Calculated properties

r2SCAN run on Cu3Ba2O4Cl2(101) (I4/mmm), outermost layer Cu, subsurface Ba and, on the other side, outermost layer Ba, subsurface O2Cl finished: mean specific surface energy = 0.88 J m-2, mean direction-averaged surface stress (tensile positive) = -0.2 N/m